Simulation summary

Within GGA-PBEsol, a FrCuO$_2$(100) slab [Cmcm, no. 63] (t$_{film}$ = 8.2 Å) is found to have an electron affinity of 3.13 eV.

a ScIn$_2$GaN$_4$(010) slab [Cm, no. 8] (t$_{film}$ = 6.4 Å) was studied in GGA-PBEsol, where its electron affinity equals 4.32 eV.

A 2D form of MnPt$_3$O$_8$ [R-3m, no. 166] (2 ML) was studied in HSE (remark: not the ground state), where its electron affinity equals 5.67 eV.

Within GGA-PBEsol, the (10-11) surface of hexagonal diamond Si [P63/mmc] (4.4 Å film, hydrogen-capped) is found to have an electron affinity of 3.41 eV.

an Al$_4$P$_3$As(11-20) slab [P3m1, no. 156] (t$_{film}$ = 3.9 Å) was studied in MS-PBEl, where its electron affinity equals 3.52 eV.

Within HSEsol+SOC, the (001) surface of PbO2 [Pnnm] (8.5 Å film) is found to have an electron affinity of 6.74 eV.

Neutral antisite Mg on the Si sublattice in a sheet of MgSnSi$_2$O$_6$ (30 atoms per supercell) was studied in HSEsol (remark: doubtful), where its electron affinity equals 4.55 eV.

The (010) surface of Ga2AlB2As5 [Cm] (5.6 Å film) was studied in LDA, where its electron affinity equals 5.19 eV.

A 2D form of Ga$_2$TeSe [C2/m, no. 12] (2 ML) was studied in r2SCAN+rVV10, where its electron affinity equals 3.95 eV.

Within LDA, a Sr$_5$SSe$_4$(100) slab [I4/mmm, no. 139] (t$_{film}$ = 8.7 Å) is found to have an electron affinity of 2.59 eV.

an InGa$_3$Al$_2$N$_6$(100) slab [C2, no. 5] (t$_{film}$ = 14.4 Å) was studied in HISS+SOC, where its electron affinity equals 3.38 eV.

Within HSE, a Ca$_6$S$_5$(010) slab [C2/m, no. 12] (t$_{film}$ = 11.9 Å) is found to have an electron affinity of 2.00 eV.